Computed values

According to r²SCAN, the (100) surface of Sn3Ge2Si (I-4m2) (6.5 Å film, hydrogen-capped) has a surface energy γ relative to the bulk crystal and gas-phase H2 of 0.386 J m⁻².
At the PBEsol level, SnPt11Al4 (Pm) (two solute atoms far from each other) (remark: doubtful: the cells may differ in a second way, such as a distortion that only some of them made, so their differences needn't come from the stated change) shows a pair interaction energy E_int (negative values indicate attraction) of 0.540 eV.